Simulation summary

[PET-OMat-S (machine-learned potential)] tetragonal In3Au2Sb (P-4m2): lowest Γ-point phonon frequency excluding acoustic modes (imaginary reported as negative) = 35.32 cm^-1
[LDA] tetragonal W2GeP (P4mm): lowest Γ-point phonon frequency excluding acoustic modes (imaginary reported as negative) = 142.5 cm^-1